{"formula": "intermetallic LiGdSn", "sg": "#189", "xc": "r2SCAN", "energy of formation [eV/atom]": -0.72}
{"formula": "FeGeP", "sg": "#31", "xc": "r2SCAN", "energy of formation [eV/atom]": -0.04}
{"formula": "Mn2TlOF7", "sg": "#44", "xc": "r2SCAN+U", "remark": "the magnetic order is undecided", "largest atomic moment [μB]": 3.31, "magnetisation [T]": 0.63, "lead of parallel spins over the best other order [meV per magnetic atom]": 1}
{"formula": "Cs2CuPaS4", "sg": "Fddd", "xc": "r2SCAN+rVV10", "volume [Å³/atom]": 33.4}
{"formula": "SbSeI", "sg": "#12", "xc": "diffusion Monte Carlo on cohesion (with LDA's fixed nodes)", "cohesive energy by diffusion Monte Carlo [eV per atom]": 2.47}
{"formula": "Sr2CuSe2O6Cl2", "sg": "#14", "xc": "r2SCAN", "density [g/cm³]": 4.42, "energy above competing phases [meV/atom]": 4, "cohesive energy [eV/atom]": 4.25}
{"formula": "BaPdO4H4", "sg": "#108", "xc": "r2SCAN+rVV10", "volume [Å³/atom]": 11.5}
{"formula": "calcium beryllium fluoride CaBeF4", "sg": "#141", "xc": "HSE06", "calculated least direct gap [eV]": 10.26, "density [g/cm³]": 2.84, "energy above competing phases [meV/atom]": -31}